Calculated properties

gas-phase dissociation MnCp(CO)2(NCMe) → MnCp(CO)(NCMe) + CO, NCMe: acetonitrile
functional: B2GP-PLYP-D3(BJ)//ωB97X-D3(BJ)
remark: not checked against measurements; the double hybrid and the other functionals disagree; a ground state's spin is unsure; spin-contaminated
bond dissociation energy at 0 K: 3.08 eV

gas-phase dissociation Zr(NMe2)3(SMe) → Zr(NMe2)3 + SMe
functional: B2GP-PLYP-D3(BJ)//ωB97X-D3(BJ)
remark: not checked against measurements
bond dissociation energy at 0 K: 3.95 eV

gas-phase dissociation SnEtCl3 → SnCl3 + C2H5
functional: CCSD(T)//ωB97X-D3(BJ)
remark: not checked against measurements
bond dissociation energy at 0 K: 2.86 eV

gas-phase dissociation Ta(NEt)Cl3 → Ta(NEt)Cl2 + Cl
functional: CCSD(T)//ωB97X-D3(BJ)
remark: not checked against measurements
bond dissociation energy at 0 K: 4.87 eV

gas-phase dissociation SbCl2(NHtBu) → SbCl(NHtBu) + Cl
functional: ωB97M-V//ωB97X-D3(BJ)
remark: not checked against measurements
bond dissociation energy at 0 K: 3.50 eV

gas-phase dissociation MoCl(NCMe)2 → MoCl(NCMe) + MeCN, NCMe: acetonitrile
functional: ωB97M-V//ωB97X-D3(BJ)
remark: not checked against measurements; a ground state's spin is unsure
bond dissociation energy at 0 K: 1.74 eV

gas-phase reaction W(CO)5(C4H8O) → W(CO)5 + C4H8O, thf: tetrahydrofuran
functional: r²SCAN-D4//ωB97X-D3(BJ)
remark: not checked against measurements
bond dissociation energy at 0 K: 1.32 eV